Calculated properties

Within r2SCAN meta-GGA, a (012)-oriented surface of orthorhombic La<sub>2</sub>Ir<sub>5</sub>B<sub>4</sub> (space group Fmmm) is found to have a workfunction of 3.6 eV. Within r2SCAN meta-GGA, a (211)-oriented surface of L21 Fe<sub>2</sub>VSi is found to have a workfunction of 4.1 eV. Within r2SCAN meta-GGA, a (101)-oriented surface of orthorhombic TaNiB<sub>2</sub> (space group Pnma) (no spin) is found to have a workfunction of 4.5 eV. The (010) surface of Fe13Co2 (space group C2/m) was studied in r2SCAN meta-GGA, where its workfunction equals 4.9 eV. Within r2SCAN meta-GGA, a (001)-oriented surface of orthorhombic TiMn<sub>2</sub>B<sub>4</sub> (space group Immm) is found to have a workfunction of 3.7 eV. Within r2SCAN meta-GGA, a (100)-oriented surface of monoclinic SrPd<sub>2</sub>Bi<sub>2</sub> (space group P2<sub>1</sub>/m) is found to have a workfunction of 3.9 eV. The (10-11) surface of Ti5TaOs4 (space group R-3m) was studied in r2SCAN meta-GGA, where its workfunction equals 4.0 eV. A (20-1)-oriented surface of monoclinic Mg<sub>2</sub>Ni<sub>7</sub> (space group C2/m) was studied in r2SCAN meta-GGA, where its workfunction equals 4.2 eV. Within r2SCAN meta-GGA, a (001)-oriented surface of orthorhombic ZrNiZn<sub>4</sub> (space group Cmcm) (no spin) is found to have a workfunction of 3.9 eV. Within r2SCAN meta-GGA, a (10-12)-oriented surface of hexagonal Y<sub>5</sub>Ge<sub>3</sub> (space group P6<sub>3</sub>/mcm) is found to have a workfunction of 3.4 eV. A (10-11)-oriented surface of AlB2-type ScB<sub>2</sub> was studied in r2SCAN meta-GGA, where its workfunction equals 3.7 eV. As measured, ScB2 (P6/mmm) has a work function of 2.8 eV (Richardson value, stabilized emission, thermionic emission). The (110) surface of Ag3Au5 (space group Cmmm) was studied in r2SCAN meta-GGA, where its workfunction equals 4.8 eV. Heusler TmPd2Sn(211) was studied in r2SCAN+rVV10, where its workfunction equals 3.8 eV. A (210)-oriented surface of cubic SrVO<sub>3</sub> (space group Pm-3m) was studied in r2SCAN meta-GGA, where its workfunction equals 3.3 eV. A (211)-oriented surface of cubic Ta<sub>6</sub>AlSb (space group Pm-3) was studied in r2SCAN meta-GGA, where its workfunction equals 3.9 eV. A (310)-oriented surface of tetragonal ordered Hf<sub>0.2</sub>Zr<sub>0.8</sub>N (space group I4/m) was studied in r2SCAN meta-GGA, where its workfunction equals 2.1 eV.